{"compound": "Sb3Te2", "space_group": "C2/m, #12", "method": "r2SCAN meta-GGA", "density of states within about 0.4 eV of the Fermi level [states/eV per atom]": 0.399}
{"compound": "MnAl", "space_group": "P4/mmm, #123", "system": "hafnium dopant on a manganese site, 1 out of 16", "method": "r2SCAN meta-GGA", "remark": "doubtful: it includes the strain energy of another functional's geometry", "substitution energy [eV]": 0.59}
{"compound": "LaCrSe3(0 1 0) surface", "space_group": "Pnma, #62", "system": "7.9 Å slab", "method": "DFT (PBEsol)", "magnetic moment [μB/atom]": 0.60}
{"compound": "SrPbCdO2Cl2", "space_group": "Cm, #8", "system": "iodine dopant on a chlorine site (next to 2 Cd and 2 Sr), 1 out of 8", "method": "HSE06 hybrid DFT", "substitution energy [eV]": 1.07}
{"compound": "Ca3VN3", "space_group": "Cmcm", "system": "(001) surface, 7.5 Å film", "method": "r²SCAN+D3(BJ)", "calculated band gap [eV]": 0.18}
{"compound": "ordered AlP0.4Sb0.6(11-20) surface", "space_group": "R3m, #160", "system": "6.2 Å slab", "method": "HSE03", "remark": "doubtful: it includes the strain energy of another functional's geometry", "surface energy [J/m2]": 0.66}
{"compound": "Mo2S2SeTe", "space_group": "C2/m", "system": "sheet, 1 layer", "method": "HSE06+D3", "cleavage energy [J/m2]": 0.34}
{"compound": "Sc3FeSi3", "space_group": "C2/m", "system": "Ta substituting for Sc (10-fold site), 1 in 18", "method": "r²SCAN+SOC", "remark": "doubtful: it includes the strain energy of another functional's geometry", "substitution energy [eV]": 0.78}
{"compound": "Mn4AlC2As(11-20) surface", "space_group": "P-6m2, #187", "system": "7.3 Å slab", "method": "r2SCAN meta-GGA", "magnetic moment [μB/atom]": 1.34}
{"compound": "KGa3", "space_group": "F222, #22", "system": "silicon dopant on a gallium site (5-fold site), 1 out of 18", "method": "r²SCAN+SOC", "remark": "doubtful: it includes the strain energy of another functional's geometry", "substitution energy [eV]": 0.77}
{"compound": "Zr2CoGe", "space_group": "P21/m, #11", "method": "r²SCAN+rVV10", "volume [Å³/atom]": 17.6}
{"compound": "AgInSn3(0 0 1) surface", "space_group": "C2/m, #12", "system": "17.4 Å slab", "method": "HSE06 hybrid DFT", "density of states within about 0.2 eV of the Fermi level [states/eV per atom]": 0.384}
{"compound": "La2PtPd", "space_group": "R-3m", "method": "DFT (PBEsol)", "elastic constant C13 [GPa]": 64.97, "elastic constant C33 [GPa]": 95.05, "elastic constant C44 [GPa]": 36.56, "Poisson's ratio (Hill average)": 0.353, "longitudinal speed of sound in a polycrystal [km/s]": 3.428, "transverse speed of sound in a polycrystal [km/s]": 1.634}
{"compound": "ordered InTe0.5Se0.5", "space_group": "Cm, #8", "system": "freestanding sheet, 1L nanosheet", "method": "r²SCAN+D4", "formation energy [eV/atom]": -0.42}
{"compound": "Zr6PtPd", "space_group": "Pm-3, #200", "system": "hafnium dopant on a zirconium site, 1 out of 24", "method": "r2SCAN meta-GGA", "lattice constant a [Å]": 5.455, "mean distance from the doped site to its 14 nearest neighbours [Å]": 3.159, "change in volume per atom [%]": -0.180}
{"compound": "AgBi2Se3Cl(0 1 0) surface", "space_group": "P21/m, #11", "system": "4.1 Å slab", "method": "DFT (PBEsol)", "surface energy [J/m2]": 0.28}
{"compound": "Ba3Sr3Sn2PbGe3", "space_group": "C2, #5", "method": "PET-OMAD-S (machine-learned potential)", "bulk modulus [GPa]": 30}
{"compound": "α-Co", "space_group": "P63/mmc, #194", "system": "substitutional chromium, 1 out of 36", "method": "DFT (PBEsol)", "remark": "doubtful", "density of states within about 0.4 eV of the Fermi level [states/eV per atom]": 1.000, "spin polarisation near the Fermi level [%]": -40.53, "net spin moment of the cell [μB]": 51.19, "largest spin moment on one atom [μB]": 1.833}
{"compound": "CoRu5Ni6Cu3", "space_group": "P31m", "method": "DFT (PBEsol)", "calculated band gap [eV]": 0.00}
{"compound": "Ca2RuAlO6", "space_group": "Fm-3m, #225", "method": "DFT-LDA", "remark": "not the ground state", "magnetic moment [μB/atom]": 0.05}
{"compound": "CaCo4Sn6", "space_group": "I-42m, #121", "method": "DFT (PBEsol)", "lowest optical phonon at the zone centre (negative if imaginary) [cm⁻¹]": 62.95}
{"compound": "chalcopyrite CdGeAs2", "space_group": "I-42d", "method": "DFT-LDA", "remark": "doubtful: the k-points may have missed a band edge, or a crossing of bands", "calculated widest gap near the Fermi level [eV]": 0.203, "calculated gap between filled and empty levels [eV]": 0.203, "expt.": "band gap = 0.53 eV"}
{"compound": "Ta3Mo2Fe(1 1 0) surface", "space_group": "P4/mmm, #123", "system": "4.5 Å slab", "method": "HSE06 hybrid DFT", "magnetic moment [μB/atom]": 0.40}
{"compound": "SrIr2CuGa4(11-20) surface", "space_group": "R-3m, #166", "system": "6.3 Å slab", "method": "HSE06 hybrid DFT", "calculated band gap [eV]": 0.00}
{"compound": "Ti2GaC MAX phase", "space_group": "P63/mmc", "system": "Li substituting for Ga, 1 in 8", "method": "r²SCAN+SOC", "density of states within about 0.4 eV of the Fermi level [states/eV per atom]": 0.461}
{"compound": "Ta6PdPt", "space_group": "Pm-3, #200", "method": "DFT (PBEsol)", "volume [Å³/atom]": 16.9}
{"compound": "Ti3TaAl4", "space_group": "C2/m", "system": "neutral Ti-on-Al antisite (site 2 of 2), 32-atom cell", "method": "HSE06 hybrid DFT", "density of states within about 0.4 eV of the Fermi level [states/eV per atom]": 0.558}
{"compound": "In2Al5As6Sb", "space_group": "Cm, #8", "system": "zinc dopant on an aluminum site (site 1 of 5), 1 out of 10", "method": "r²SCAN+SOC", "remark": "doubtful: it includes the strain energy of another functional's geometry", "substitution energy [eV]": 1.16}
{"compound": "Rb2CdGe", "space_group": "Cmcm, #63", "system": "bismuth dopant on a germanium site, 1 out of 8", "method": "DFT-LDA", "remark": "doubtful: it includes the strain energy of another functional's geometry", "substitution energy [eV]": -0.66}
{"compound": "Mg3Hg2SeTe4", "space_group": "Cm", "method": "HSE06 hybrid DFT", "lattice constant a [Å]": 7.849, "lattice constant b [Å]": 4.554, "lattice constant c [Å]": 18.61, "density [g/cm³]": 5.361, "mean distance to the nearest neighbour [Å]": 2.760, "mean distance from Se to its 4 nearest neighbours [Å]": 2.689}
{"compound": "TiMo2Al2", "system": "film with its surfaces parallel to the (100) planes, thickness ≈ 10 Å, indices referred to the ordered cell, Pt substituted for the outermost Al", "method": "HSE06 hybrid DFT", "density of states within about 0.2 eV of the Fermi level [states/eV per atom]": 0.563}
{"compound": "Hg2ZnS3(1 0 0) surface", "space_group": "Cmc21, #36", "system": "18.1 Å slab", "method": "HSE06 hybrid DFT", "calculated band gap [eV]": 1.70}